First-principles data

With PET-MAD-S 1.6+D3(BJ) (machine-learned potential), we obtain for Ga$_{3}$AlP$_{2}$As$_{2}$ (Fmm2) ((100) plane strained biaxially by +0.5%) a ΔE vs. the undeformed cell of 0.577 meV atom⁻¹ and an average in-plane normal stress (+ tensile, − compressive) of 0.825 GPa.